PBEsol gives Fe7Ru (P-6m2, hexagonal) (remark: doubtful) a density of states within about 0.4 eV of the Fermi level of 1.223 states/eV per atom.

r2SCAN predicts that spinel CuRh2S4 (remark: doubtful: the average over energy may be far from the value at the Fermi level itself, and can even change the other way) has a density of states within about 0.4 eV of the Fermi level of 0.495 states/eV per atom.

PBE gives carbon-site phosphorus (PC) in Zr3CN2 (P-1, triclinic) (1 out of 4) a density of states within about 0.4 eV of the Fermi level of 0.310 states/eV per atom.

PBEsol predicts that Re2C (P63/mmc) has a density of states within about 0.4 eV of the Fermi level of 0.254 states/eV per atom.

PBEsol gives CdGe3S4 (R3m) (remark: doubtful) a density of states within about 0.4 eV of the Fermi level of 0.059 states/eV per atom.

PBEsol predicts that ordered Mg0.25Cd0.75O (Pm-3m, cubic) (remark: doubtful) has a density of states within about 0.4 eV of the Fermi level of 0.028 states/eV per atom.

SCAN gives a neutral selenium-on-sulfur antisite defect (SeS) (site 3 of 5) in NbMo3S5Se3 (P3m1, trigonal) (cell size N_atoms = 36) a density of states within about 0.4 eV of the Fermi level of 0.191 states/eV per atom.

r²SCAN+SOC predicts that ordered Mg1.5Zn0.5In (P-62m, hexagonal) (remark: doubtful) has a density of states within about 0.4 eV of the Fermi level of 0.393 states/eV per atom.

PBEsol predicts that a neutral rhodium vacancy (VRh) in RhCo (P-6m2, hexagonal) ((0001)-oriented, in-plane biaxial strain of +2%, supercell size 36 atoms) has a density of states within about 0.4 eV of the Fermi level of 1.299 states/eV per atom, a spin polarisation near the Fermi level of -12.50 %, a net spin moment of the cell of 43.08 μB and a largest spin moment on one atom of 1.941 μB.

LDA predicts that a neutral titanium-on-molybdenum antisite defect (TiMo) (site 1 of 2) in WTiMo2Te8 (Pmm2, orthorhombic) (cell size N_atoms = 24) has a density of states within about 0.4 eV of the Fermi level of 0.654 states/eV per atom.

PBE+D3(BJ) predicts that tellurium-site antimony (SbTe) (site 4 of 4) in ordered W0.5Mo0.5Te2 (P21/m, monoclinic) (with 12.5% antimony) has a density of states within about 0.4 eV of the Fermi level of 0.338 states/eV per atom.

r2SCAN gives HfNbAlC (P-3m1, trigonal) a density of states within about 0.4 eV of the Fermi level of 0.320 states/eV per atom.

rev-vdW-DF2 predicts that ordered Zr0.5Ti0.5Si2 (Amm2, orthorhombic) has a density of states within about 0.4 eV of the Fermi level of 0.275 states/eV per atom.

r2SCAN predicts that ordered SrPd2AsSb0.5P0.5 (P4mm, tetragonal) has a density of states within about 0.4 eV of the Fermi level of 0.392 states/eV per atom.

vdW-DF-cx gives Zr2TiSe6 (C2/m, monoclinic) a density of states within about 0.4 eV of the Fermi level of 0.221 states/eV per atom.

rev-vdW-DF2 predicts that sulfur-site chlorine (ClS) (5-fold site) in LiScTaS4 (P2/m, monoclinic) (with 25% chlorine) has a density of states within about 0.4 eV of the Fermi level of 0.386 states/eV per atom.